DFT results

- LiLuS2 (I41/amd), (101) face, 9.5 Å film: DFT-PBEsol electron affinity (EA) 3.43 eV
- TaS2H (R3m), two-dimensional (2D) nanosheet, 1 layer: HSE12 electron affinity (EA) 3.73 eV
- BaSr2Sc2O6 (I4/mmm), (101) face, 4.0 Å film: DFT-PBEsol electron affinity (EA) 1.59 eV
- ZrS2I2, Br substituting for I in a sheet, 1 in 12: DFT-PBEsol electron affinity (EA) 4.61 eV
- ordered PbS0.2Se0.4Te0.4 (Imm2), (100) face, 8.8 Å film: SG4 electron affinity (EA) 3.66 eV
- Cd3Hg2S2Te3 (Cm), (010) surface, 6.6 Å film: DFT-PBEsol electron affinity (EA) 4.12 eV
- Ta3O7F (Cmmm), (010) face, 5.3 Å film: EV93 electron affinity (EA) 2.84 eV
- BaAgP (P63/mmc), (11-20) face, 4.4 Å film: DFT-r2SCAN electron affinity (EA) 2.18 eV